Within DFT-r2SCAN, the (010) Ti7GeO16 surface [Pmmm, no. 47] is found to have a surface energy γ of 0.95 J/m².
Within DFT-r2SCAN, GeO2 [Pbca] (temperature: 500) is found to have a c-axis κ_lat at 500 K from first-principles Boltzmann transport (r²SCAN) of 12.18 W m-1 K-1.
digallium pentatelluride [Cmc2_1, no. 36] was studied in strained cells' levels (r2SCAN, without spin-orbit coupling), where its deformation potential constant for holes equals 1.9 eV.
Within Boltzmann equation in PET-MAD, on a structure that the potential relaxed and DFT didn't, zinc-blende aluminum nitride (temperature: 300, grain: 20) is found to have a relative coherence contribution to the lattice thermal conductivity at 300 K (BTE, machine-learned potential) of 0.64 %, a MLIP-BTE ratio of four-phonon to total scattering for heat-conducting modes at T = 300 K of 2.3 %, a cutoff MFP giving half of the total lattice thermal conductivity at 300 K by the BTE with a machine-learned force field of 151.8 nm, a lattice thermal conductivity along the a axis at 300 K from the Boltzmann transport equation with a machine learning interatomic potential of 289.42 W m-1 K-1, a κL along b at 300 K (BTE, MLIP) of 289.42 W m-1 K-1 and a lattice thermal conductivity κL in the c direction at 300 K from the phonon BTE with a machine learning interatomic potential of 289.42 W m-1 K-1. As measured, AlN (2H, P63mc) has a thermal conductivity of 2.85 W/(cm K). As measured, AlN (phase not stated) has a thermal conductivity of 254 W/(m K) (ceramic, 293 K, sintered with Y2O3 24 h at 1900 C, no grain boundary phase left, 0.04 wt% O, laser flash).
TlTaW2Te6 [P-62m, no. 189] was studied in G₀W₀@r2SCAN (with r2SCAN's spin-orbit coupling added), where its minimum vertical band gap from one-shot GW with spin-orbit coupling equals 0.69 eV and its calculated direct QP gap minus fundamental QP gap (G_0W_0, SOC included) equals 0.00 eV.
Within DFT-r2SCAN, the (010) surface of HfTi2Nb4Mo [C2/m] is found to have a surface energy γ of 2.16 J/m².
Within DFT-r2SCAN, MgS2 [Pnnm, no. 58] is found to have a bulk modulus K of 65 GPa.
Within r2SCAN+U, α-Cu3V2O8 [P-1] is found to have a magnetization M of 0.00 μB per atom.
Within DFT-r2SCAN, ScSbSe2S [Pnma, no. 62] is found to have a magnetization M of 0.00 μB per atom.
The (151) surface of Co3P [Cmcm] was studied in DFT-r2SCAN, where its surface energy γ equals 1.95 J/m².
Within DFT-r2SCAN, YScTe2Se2 [P-1, no. 2] is found to have a bulk modulus K of 43 GPa.
Within DFT-HSE06, Cs2Se2S [Pmc2_1, no. 26] is found to have a calculated min. direct gap of 1.90 eV and a calculated band gap in the presence of spin-orbit coupling of 1.76 eV.